Computed values

Compound & Space group & Case & Functional & Remark & Result \\
\hline
diamond cubic Si & Fd$\bar{3}$m & Si self-interstitial neighboring B at a substitutional site, charge 0, spin 1/2, about Cs symmetry, nucleus: Si with 4 Si at 2.32 to 2.35 Å, 6.67 Å from the atom with the most spin & HSE06 & this charge is never the stable one & net spin on the atom (in its Voronoi cell) 0.021 electrons; net s spin on the atom (in its PAW sphere) 0.002 electrons; net p spin on the atom (in its PAW sphere) 0.004 electrons; net d spin on the atom (in its PAW sphere) 0.002 electrons \\
4H-SiC & P6$_3$mc & interstitial W, 4H polytype, charge +1, spin 1/2, about C3v symmetry, nucleus: Si with 4 C at 1.88 to 1.89 Å, 3.67 Å from the atom with the most spin, mean of 3 alike & DD-PBE0 on HSE06 geometries & - & net spin on the atom (in its Voronoi cell) 0.006 electrons \\
monoclinic HfO$_2$ & - & interstitial F neighboring C substituting for O, charge 0, spin 1/2, on the O site with 3 Hf at a mean 2.08 Å, about C1 symmetry, nucleus: Hf with 7 O at 2.09 to 2.27 Å and 1 C at 2.21 Å, 2.21 Å from the atom with the most spin & r2SCAN on HSE06 geometries & a lower, rearranged state exists & net spin on the atom (in its Voronoi cell) -0.014 electrons \\
β-Si$_3$N$_4$ & - & N self-interstitial, charge +2, spin 1/2, about Cs symmetry, nucleus: Si with 4 N at 1.67 to 1.74 Å, 1.74 Å from the atom with the most spin & DD-PBE0 on HSE06 geometries & - & net spin on the atom (in its Voronoi cell) -0.002 electrons \\
α-quartz SiO2 & P3221 & B on Si's site next to Mg on Si's site, charge -2, spin 1/2, about C1 symmetry, nucleus: Si with 4 O at 1.59 to 1.64 Å, 3.73 Å from the atom with the most spin & PBEsol on HSE06 geometries & - & net spin on the atom (in its Voronoi cell) 0.000 electrons \\